First-principles data

formula & system & theory & remark & result \\
\hline
the reaction SiH2I2* → SiHI2* + H* on Si-terminated tetragonal WSi2(112) precovered with 14.5 Si per nm² & 1.24 nm² cell & r2SCAN+rVV10//rev-vdW-DF2 & not checked against measurements; the surface itself rearranges; the layer rearranges into a lower form than its reference; an adsorbed state may be short-lived; the search may have missed a lower arrangement of the layer & energy of reaction with all species adsorbed separately -1.39 eV \\
hydroxylated monoclinic HfO$_{2}$(-111) surface with terminal and bridging OH densities of 2.3 and 2.3 nm⁻², respectively & reaction Cr(CO)6 → Cr(CO)5* + CO (neutral ligand's displacement), 1.31 nm² cell & rev-vdW-DF2//r2SCAN+rVV10 & not checked against measurements & reaction energy from separated reactants to separated products 0.42 eV; ΔE$_{rxn}$ from the separated reactants to the adsorbed products, prior to desorption -0.13 eV; desorption energy of the gas-phase product 0.55 eV \\
reaction SiN(CH3)2* → N(CH3)2* + Si* on Mo/Si-terminated tetragonal MoSi2(110) & - & r2SCAN+rVV10//rev-vdW-DF2 & not checked against measurements & energy of reaction with all species adsorbed separately 0.07 eV \\
clean GaN(10-10) & reaction Mg(C5H5)2(g) → MgC5H5* + C5H5* (dissociative adsorption; MgC5H5 goes to the N atom and C5H5 to the Ga atom) at two top atoms that face each other across a trough (bare Ga and bare N), 1.32 nm² cell & ωB97M-V//r2SCAN+rVV10 & not checked against measurements & reaction energy relative to the separated reactants -2.56 eV \\
cyclo[C(CH$_{2}$CH$_{3}$)(SiI)CHCHCHCH](ads) → EtCp(ads) + SiI(ads) on NiSi(010) with Ni/Si termination (b < a < c setting) & - & rev-vdW-DF2 & not checked against measurements & energy of reaction with all species adsorbed separately -0.43 eV \\
reaction Rh(acac)(cod)* → Rh(cyclo[CH2CH2CHCHCH2CHCHCH])(acac)* + H* on Rh(211) & acac: acetylacetonate, cod: 1,5-cyclooctadiene & optB88-vdW//rev-vdW-DF2 & this method puts whole depositions too far uphill; an adsorbate's ring lies on the surface, and has nearly left its metal & energy of reaction with all species adsorbed separately -0.80 eV \\
the reaction CH3OH* → CH2OH* + H* on Ru(10-15) precovered with 1.8 acac per nm² & 1.69 nm² cell, acac: acetylacetonate & rev-vdW-DF2 & not checked against measurements & energy of reaction with all species adsorbed separately -0.13 eV \\
bare (-111) surface of monoclinic ZrO$_{2}$ & ligand transfer O* + BBr3 → O-BBr2* + Br*, which hands Br to a top Zr atom (originally bonded to 6 O), 1.33 nm² cell & RPBE//r2SCAN+rVV10 & not checked against measurements; the ligand ends on another atom & reaction energy from the separated reactants to the product -1.73 eV \\
elementary step N$_{2}$H$_{4}$* + Cl* ⟶ NH$_{2}$NH* + HCl* on Cl-precovered Ir(111) at 7.8 Cl per nm² & 1.03 nm² cell & optB88-vdW//rev-vdW-DF2 & not checked against measurements; the layer rearranges into a higher form than its reference, and a lower one may exist; the search may have missed a lower arrangement of the layer & energy of reaction with all species adsorbed separately 0.86 eV \\
CH$_{2}$C(C)NCCHN* dissociation to CHC(C)NCCHN* + H* on the CoSi$_{2}$(110) surface exposing both Co and Si & - & rev-vdW-DF2 & not checked against measurements & energy of reaction with all species adsorbed separately 0.22 eV \\
the reaction Ti(CH3)Cp2* → TiCp2* + CH3* on N/Ti-terminated TiN(100) & - & rev-vdW-DF2 & this method puts whole depositions too far uphill & energy of reaction with all species adsorbed separately 0.78 eV \\
clean Si$_{0.5}$Ge$_{0.5}$(001)-(2×1) surface, pseudomorphically strained to Si (−2.0% strain) & reaction Se (adatom) + Si (top layer) → Se (top layer) + Si (adatom) (an adatom's exchange into the top layer), 2.36 nm² cell & HSE06-D3(BJ)//r2SCAN+rVV10 & not checked against measurements; one random arrangement of the alloy & ΔE$_{rxn}$ 0.44 eV \\
reaction ZrCp2Cl* → ZrCp2* + Cl* on Al-terminated D023-ZrAl3(110) & - & rev-vdW-DF2 & this method puts whole depositions too far uphill & energy of reaction with all species adsorbed separately 0.09 eV \\
reaction Hf(N(CH3)2)2* + H* → Hf(N(CH3)2)* + HN(CH3)2* on Hf/N-terminated HfN(100) & - & rev-vdW-DF2 & this method puts whole depositions too far uphill & energy of reaction with all species adsorbed separately 1.73 eV \\
α-quartz SiO2(0001) with 9.7 geminal silanols per nm² & etch step (*O)2Si(OH)2 + HF(g) + NH3(g) → (*O)2SiF(OH) + H2O(g) + NH3(g) (HF replacing OH, with NH3 as the proton's relay), 1.44 nm² cell & HSE06-D3(BJ)//r2SCAN+rVV10 & not checked against measurements & reaction energy from the separated reactants to the separated products -0.07 eV; ΔE$_{rxn}$ (separated reactants → adsorbed products, before desorption) -0.74 eV; E$_{des}$ of both gaseous products 0.67 eV \\
hydroxylated bixbyite In2O3(111), with 3.4 bridging OH per nm² & reaction O-H* + O-InMe(dmp)* → (O)2In(dmp)* + CH4 (later ligand exchange; following O-H* + InMe2(dmp) → O-InMe(dmp)* + CH4; the grafted In is bonded to one O and one OH of the surface; dmp = 3-dimethylaminopropyl), 1.78 nm² cell & ωB97M-V//r2SCAN+rVV10 & not checked against measurements; may be largely strain & reaction energy to the separated products 1.82 eV; ΔE$_{rxn}$ (adsorbed products, before desorption) 1.56 eV; desorption energy of the gas-phase product 0.27 eV \\
the reaction PtF2* → PtF* + F* on Pt(111) & - & RPBE//rev-vdW-DF2 & this method puts whole depositions too far uphill & energy of reaction with all species adsorbed separately -0.24 eV \\
SiOCN glass (H atomic fraction 11%, model stoichiometry Si$_{40}$O$_{40}$N$_{18}$C$_{10}$H$_{14}$) & reaction Si-N + HBr → Si-Br + H-N of one molecule with one Si-N bond, at one 1.74 Å bond picked as typical, with the attacked Si bonded to 3 O and 1 N, and the leaving N to 1 H and 2 Si at angles of 107° and 139° to the bond & r2SCAN on r2SCAN+rVV10 geometries & the same calculation in r2SCAN+rVV10 missed its lab check on reaction energies; the glass is a bond-switching model; the attacked bond doesn't fully break & reaction energy ΔE referenced to the isolated molecule and the bare glass, negative if favorable 1.37 eV \\
CNH(ads) → CN(ads) + H(ads) on Al-terminated Ni$_{2}$Al$_{3}$(10-11) & - & RPBE//rev-vdW-DF2 & not checked against measurements & energy of reaction with all species adsorbed separately -0.12 eV \\
fluorinated α-Al$_{2}$O$_{3}$(0001), θ(F) = 15.3 nm⁻² & ligand transfer F* + TaCl5 → Cl* + TaFCl4, which hands Cl to a top Al atom (originally bonded to 3 O and 3 F), 1.37 nm² cell & r2SCAN+rVV10 & not checked against measurements; a surface atom is also pulled from its site; the product has a lower form & reaction energy from the separated reactants to the separated products 2.56 eV; desorption energy of the volatile product 0.78 eV \\
dissociation of adsorbed SiIOCH$_{3}$ to adsorbed CH$_{3}$O and SiI on Si-terminated HfSi(210) (lattice constants b < c < a) & - & optB88-vdW//rev-vdW-DF2 & not checked against measurements & energy of reaction with all species adsorbed separately 0.03 eV \\
the reaction Ni(CH2CHCH2)* + H* → Ni* + CH3CHCH2* on Al-terminated NiAl(100) & - & RPBE//rev-vdW-DF2 & this method puts whole depositions too far uphill & energy of reaction with all species adsorbed separately 0.04 eV \\
the reaction Al(N(CH3)2)2(Cp)* → Al(N(CH3)2)2* + (Cp)* on Al/Ru-terminated RuAl(110) & - & r2SCAN+rVV10//rev-vdW-DF2 & this method puts whole depositions too far uphill; an adsorbate's ring lies on the surface, and has nearly left its metal; the slab's lower magnetic state isn't used & energy of reaction with all species adsorbed separately 0.11 eV \\
surface reaction Ta(CH$_{3}$)(NH$_{2}$)Cl$_{2}$* → Ta(CH$_{3}$)Cl$_{2}$* + NH$_{2}$* on the N termination of ε-phase TaN(10-11) & - & r2SCAN+rVV10//rev-vdW-DF2 & this method puts whole depositions too far uphill & energy of reaction with all species adsorbed separately -0.57 eV \\
reaction Al(C2H5)3Cl* + TiCpCl2* → Ti(C2H5)CpCl2* + Al(C2H5)2Cl* on Al-terminated Al3Ti(110) & - & optB88-vdW//rev-vdW-DF2 & this method puts whole depositions too far uphill; a bond is so stretched that an adsorbate may be little more than its pieces & energy of reaction with all species adsorbed separately 0.45 eV \\
the reaction WO2Cl2* + AlH2* → AlH2Cl* + WO2Cl* on W(110) & - & optB88-vdW//rev-vdW-DF2 & this method puts whole depositions too far uphill; a pose with a barely broken bond is lower & energy of reaction with all species adsorbed separately -0.67 eV \\
amorphous SiOₓ with x = 1.75 (modelled as Si40O70) & reaction Si-O + HCl → Si-Cl + H-O of one molecule with one Si-O bond, at one 1.64 Å bond picked for a low product, with the attacked Si bonded to 3 O and 1 Si, and the leaving O to 2 Si at an angle of 139° to the bond & r2SCAN on r2SCAN+rVV10 geometries & the same calculation in r2SCAN+rVV10 missed its lab check on reaction energies; the glass is a bond-switching model & reaction energy ΔE referenced to the isolated molecule and the bare glass, negative if favorable -0.07 eV \\
H elimination from adsorbed Ir(CH$_{2}$CHCH$_{2}$) to adsorbed Ir(CH$_{2}$CHCH) on Si-terminated IrSi(011) (lattice axes b < a < c) carrying 2.5 Cl/nm² & 1.57 nm² cell & rev-vdW-DF2 & this method puts whole depositions too far uphill & energy of reaction with all species adsorbed separately 0.57 eV \\
MoOBr* → MoBr* + O* elementary reaction on Si-terminated Mo$_{3}$Si ((110) facet) with an O precoverage of 8.9 per nm² & 1.35 nm² cell & RPBE//rev-vdW-DF2 & this method puts whole depositions too far uphill; the surface itself rearranges; the layer rearranges into a lower form than its reference; the layer has a lower arrangement that the search missed & energy of reaction with all species adsorbed separately -0.18 eV \\
pristine Cu$_{2}$O(111) & etch step F2(g) → F (on 1 Cu) + F (on 3 Cu), with the surface's Cu-Cu and Cu-Cu formed, and Cu-Cu and Cu-Cu parted (F2 breaking its F-F bond), 1.24 nm² cell & rev-vdW-DF2//r2SCAN+rVV10 & not checked against measurements; a state is metallic, and so sensitive to the k-mesh; the surface is metastable, as it has a lower form & reaction energy from separated reactants to product -5.26 eV \\
clean Ge(001)-(2×1) surface & reaction AsH3(g) → AsH2* + H* (dissociative adsorption; AsH2 goes to the Ge atom and H to the P atom) at the two atoms of one dimer (bare Ge and bare P), 2.56 nm² cell & rev-vdW-DF2//r2SCAN+rVV10 & not checked against measurements & reaction energy relative to the separated reactants -1.29 eV \\
Si0.5Ge0.5(100)-(2×1), with one F on each dimer atom & etch step (*Ge)2(*GeF)SiF + F2(g) → (*Ge)(*GeF)SiF2 + *GeF (F2 breaking the Si-Ge back bond), at the Si that starts bonded to F at 1.59, Ge at 2.38, Ge at 2.38 and Ge at 2.46 Å, whose 2.38 Å bond breaks, 1.22 nm² cell & HSE06-D3(BJ)//r2SCAN+rVV10 & not checked against measurements; one random arrangement of the alloy & reaction energy from separated reactants to product -6.32 eV \\